First-principles data

According to BEEF-vdW, AgPd3Ti2 in P4mm has an E_f of -0.45 eV per atom. According to RPA@r²SCAN, WC-type ZrSe has an E_f of -1.56 eV per atom. According to MS2, Pb3GeO8 in R-3 has an E_f of -1.14 eV per atom. At the SevenNet-l3i5 (machine-learned potential) level, Sn6Se2Te3S in C2 shows an E_f of -0.35 eV per atom. According to PBEsol+D3(BJ), ordered ZnS0.8Se0.2 in R3m (remark: doubtful: it includes the strain energy of another functional's geometry) has an E_f of -0.79 eV per atom. According to r²SCAN+rVV10, Ti2GeSi3 in C2 (remark: doubtful: it includes the strain energy of another functional's geometry) has an E_f of -0.50 eV per atom. According to PBEsol, Ga2RhLi in Fm-3m has an E_f of -0.57 eV per atom. At the PET-OMat-S (machine-learned potential) level, Sb2Te3 in I4_1md shows an E_f of 0.06 eV per atom. When Sb2Te3 (rhombohedral, R-3m) is measured, the formation enthalpy is -56.5 kJ/mol (298 K). At the optB88-vdW level, SnCdPb2Se4 in R3m shows an E_f of -0.55 eV per atom. At the PET-OMAD-S (machine-learned potential) level, TaB2 in R-3m shows an E_f of -0.42 eV per atom. Experiment gives TaB2 (hexagonal, P6/mmm) a formation enthalpy of -209.2 kJ/mol, or -0.7227 eV/atom (298 K). At the r²SCAN+D3(BJ)-ATM level, LaSeO in Cmce shows an E_f of -2.87 eV per atom. At the LDA level, ordered Hg0.5Cd0.5S in P3m1 shows an E_f of -0.48 eV per atom. At the rVV10 level, Sn4S2TeSe in Pm shows an E_f of -0.47 eV per atom. At the PET-MAD-S 1.6 (machine-learned potential) level, SnCdAg in I4mm shows an E_f of 0.07 eV per atom. At the r²SCAN level, SiGe2P4 in Fd-3m shows an E_f of 0.23 eV per atom. At the r²SCAN level, La2PSb in P4/mmm shows an E_f of -1.59 eV per atom.